Compound  Symmetry  Case  Theory  Remark  Surface energy γ [J/m2]
O12Sb4Si3(001) surface  C2  -  r²SCAN  -  0.29
Cr3Al2Ge4  Fdd2  (101) surface  r²SCAN  -  0.97
BeLi2SnTe4(001) surface  I-42m  -  r²SCAN+rVV10  -  0.47
Pd4S(210) surface  P-421c  -  r²SCAN  -  1.23
InS2Sn(10-11) surface  R-3m  -  r²SCAN+rVV10  perhaps lowered by a distortion  0.14
BaCu2GeO4  I41/acd  (100) surface  r²SCAN+U  -  0.48
P2O5  Pnma  (011) surface  r²SCAN  -  0.41
Al6O16Sr4W(130) surface  I-4  -  r²SCAN  perhaps lowered by a distortion  1.28